DFT results

| Compound | Symmetry | System | Method | Result | experiment |
|---|---|---|---|---|---|
| TlNdTe4 | P4/nbm | - | r²SCAN+rVV10 | density 7.00 g/cm^3; formation energy ΔE_cp relative to the most competing phases 13 meV/atom | - |
| IrNbGe(210) surface | Pnma, #62 | - | r²SCAN | E_surf 1.94 J/m^2 | - |
| PbPd₂Li(110) surface | Fm3̄m, #225 | - | r²SCAN | E_surf 0.76 J/m^2 | - |
| Te–Al in 4 µm of silicon, doped to 5e14 cm⁻³ | - | - | VASP (PBE, one k-point) | first trap energy level (E_T − E_V) 0.834 eV; trap depth E_c − E_t of the last level 0.321 eV; log10 of the dark current per unit area -19.3 A/cm² | - |
| AuSc | Pm3̄m, #221 | - | r²SCAN | density 10.37 g/cm^3; formation energy ΔE_cp relative to the most competing phases -51 meV/atom; cohesive energy 4.58 eV per atom; electronic density of states at the Fermi level N(E_F) 0.59 per eV per atom | - |
| Ir₄K₃As₄ | I4̄3m, #217 | - | r²SCAN+rVV10 | ΔE_f -0.32 eV per atom | - |
| Al₉Mn₂Ba | P6/mmm, #191 | - | r²SCAN | volume per atom 18.7 Å^3/atom | - |
| CuBr-IV | P4/nmm, #129 | - | HSE | calculated E_gap 2.54 eV | CuBr (zinc blende, F-43m): band gap = 3.07 eV (0 K, direct) |
| YLiTe₂ | I4̄2d, #122 | - | r²SCAN+rVV10 | volume per atom 36.5 Å^3/atom | - |
| Cd₂Rb₂O₃(111) surface | C2/m, #12 | - | r²SCAN+rVV10 | ionization potential (IP) 4.00 eV | - |
| delafossite-type CuNdO₂ | - | compare: mixture | RPBE against the same mixture | ΔE_RPBE vs. competing-phase mixture -47 meV/atom | - |
| MgSeO₃ | R3̄, #148 | - | HSE | calculated lowest direct bandgap 5.90 eV | - |
| NiLa₂I | P6₃/mmc, #194 | - | r²SCAN+rVV10 | ΔE_f -0.81 eV per atom | - |
| VLi₂O₂ | P3̄m1, #164 | - | r²SCAN | ΔE_f -2.07 eV per atom | - |
| 0.65 µm of AlSb, doped to 1e15 cm⁻³ | - | - | GGA-PBEsol | energy of formation from the binary constituents 0.0 meV/atom | - |
| chalcopyrite-type CuPN₂ | - | - | r²SCAN+rVV10 | density 5.36 g/cm^3; formation energy ΔE_cp relative to the most competing phases -14 meV/atom; cohesive energy 4.64 eV per atom | - |
| SnScBa | P4/nmm, #129 | - | r²SCAN | volume per atom 34.5 Å^3/atom | - |
| Mn(difluoropyrazine)[Pt(CN)4] at +0.9% strain | - | - | r²SCAN-D4 | −ΔE_ads(SO₂) 63.3 kJ/mol; −ΔE_ads(CO₂) 35.1 kJ/mol; pore limiting diameter 4.1 Å; fractional free volume 53.4 % | - |
| CeB2C | R-3m | - | r²SCAN+rVV10 | calculated E_gap 0.00 eV | - |
| Cu₂Li₂SiS₄ | Pnma, #62 | phosphorus substituting for sulfur | the study of a defect in HSE06 (on r²SCAN+rVV10's structures) | E_A − E_VBM of the defect (HSE06) 0.68 eV; distance of the deepest charge transition level from the closer band edge, calculated with HSE06 0.68 eV | - |
| AlN: AlN with 1 Ge added, and 1 Al and 2 N removed, in charge state −1, structure 99be36 | - | - | r²SCAN | ΔE vs. initial structure -1.68 eV | - |
| SnAlBa₃F₅ | R3m, #160 | - | GLLB-SC | calculated ΔE_g (smallest vertical gap minus band gap, GLLB-SC) 0.67 eV | - |
| La3Ga | Pm-3m | - | GGA-PBE | ΔE_f -0.26 eV per atom | - |
| Rh₆Ce₂Ba(0001) surface | P3̄m1, #164 | - | GGA-PBE | vacuum work function 2.21 eV | - |